When D022 TaPt3 in I4/mmm is calculated with PBEsol, the logarithmic mean energy of the phonons that couple, with spin-orbit coupling is 14.3 meV and the product of λ and the phonons' mean square energy, with spin-orbit coupling is 55 meV². We ran PBEsol on La<sub>2</sub>PbSe in P4/mmm and found that its logarithmic mean energy of the phonons that couple, with spin-orbit coupling is 10.2 meV and its product of λ and the phonons' mean square energy, with spin-orbit coupling is 19 meV². We ran PBEsol on Nb<sub>6</sub>Bi in P4/nmm and found that its logarithmic mean energy of the phonons that couple, with spin-orbit coupling is 13.1 meV, its London penetration depth without defects, with spin-orbit coupling is 55 nm, its coherence length without defects, with spin-orbit coupling is 26 nm, its spread of the superconducting gap over the Fermi surface, with spin-orbit coupling is 28 % and its product of λ and the phonons' mean square energy, with spin-orbit coupling is 287 meV².